compound  symmetry  system  theory  remark  result
Mg3CuAl3Ge2  P31m  Bi substituting for Ge, 1 in 6  optB86b-vdW  -  density of states within about 0.4 eV of the Fermi level 0.286 states/eV per atom
orthorhombic NiTi$_2$O$_5$  Cmcm, orthorhombic  neutral vacant O site (next to 2 Ni and 2 Ti), 48-atom cell, from the pure elements  DFT-HSE06  doubtful: it includes the strain energy of another functional's geometry  formation energy 5.38 eV
cubic HfNiGe  F$\bar{4}$3m, cubic  neutral native Ni interstitial, 24-atom cell, from the pure elements  PET-OMat-S (machine-learned potential)  -  formation energy 0.71 eV
tetragonal MnFe$_2$CoNi$_2$  P4mm, tetragonal  (110) facet, 3.5 Å film  PBEsol+DMFT  -  largest lasting moment of a d shell in the paramagnet 3.839 μB; largest instantaneous moment of a d shell 3.933 μB
monoclinic Cu$_2$CdSnSTe$_3$  Cm, monoclinic  substitutional As on the Te site (site 2 of 2), 1 in 12  DFT-PBEsol  -  substitution energy 0.61 eV
trigonal Al$_4$N$_2$PAs  P3m1, trigonal  (11$\bar{2}$0) facet, 5.3 Å film  DFT-HSE06  -  electron affinity 3.48 eV
rhombohedral Ca$_4$N$_2$BrI  R$\bar{3}$m, rhombohedral  (11$\bar{2}$0) facet, 9.3 Å film  DFT-r2SCAN  -  surface energy 0.78 J/m2
orthorhombic calcium chromate(VI) (CaCrO$_4$)  Imma, orthorhombic  -  DFT-HSE06  -  calculated band gap 4.19 eV